Task: estimate the r2SCAN result for Nb3PtN [Pmmm, No. 47].
Answer: volume 14.9 Å³ per atom

Task: estimate the PBEsol+DMFT result for RhPtCuAl [Pmmm, No. 47].
Answer: largest lasting moment of a d shell in the paramagnet 0.064 μB, largest instantaneous moment of a d shell 1.122 μB and mass enhancement of the quasiparticles 1.079